Computed values

Q: What does DFT (PBEsol) give for cubic CSiO4 [F-43m, No. 216]?
A: The incompressibility is 185 GPa.

Q: What does DFT (PBE) give for tetragonal ordered Sn0.5Ge0.5O2 [I41/a, No. 88]?
A: The incompressibility is 158 GPa.

Task: estimate the PET-MAD-S 1.6 (machine-learned potential) result for rhombohedral Pb3Si3N8 [R3, No. 146].
Answer: incompressibility 145 GPa

Q: What does SevenNet-l3i5 (machine-learned potential) give for trigonal Sn2GeC [P3m1, No. 156]?
A: The incompressibility is 71 GPa.

Q: What does DFT (PBE) give for cubic perovskite GeTiO3?
A: The incompressibility is 180 GPa.

Task: estimate the SevenNet-l3i5 (machine-learned potential) result for orthorhombic CoFePtNi [Pmmm, No. 47].
Answer: incompressibility 203 GPa

Task: estimate the DFT (PBEsol) result for tetragonal ordered Ga0.5Al0.5N [P4/mmm, No. 123].
Answer: incompressibility 248 GPa

Q: What does PET-MAD-S 1.6 (machine-learned potential) give for Pt3Sn [Pm-3m] (on the lattice of Ti3Sn)?
A: The incompressibility is 134 GPa.

Q: What does BLYP give for tetragonal TaAs [I41md, No. 109]?
A: The incompressibility is 150 GPa.

Task: estimate the PET-OMat-S (machine-learned potential) result for orthorhombic InGaAlAs3 [Imm2, No. 44].
Answer: incompressibility 58 GPa

Task: estimate the EAM (force field) result for monoclinic W7Co [C2/m, No. 12] (remark: not the ground state).
Answer: incompressibility 264 GPa

Task: estimate the Stillinger-Weber (force field) result for HgZn5S6 [P3m1].
Answer: incompressibility 78 GPa

Task: estimate the DFT (PBE) result for α-cristobalite SiO2.
Answer: incompressibility 15 GPa
In experiments on SiO2 (P41212), the bulk modulus is 11.5 GPa (α-cristobalite (cristobalite I)).

Q: What does PBE+D3(BJ) give for LiBeAs [P4/nmm]?
A: The incompressibility is 62 GPa.

Q: What does PET-MAD-S 1.6 (machine-learned potential) give for orthorhombic Ga5P2As2Sb [Imm2, No. 44]?
A: The incompressibility is 65 GPa.

Q: What does MACE-MPA-0 (machine-learned potential) give for orthorhombic InBAsSb [Pmm2, No. 25]?
A: The incompressibility is 56 GPa.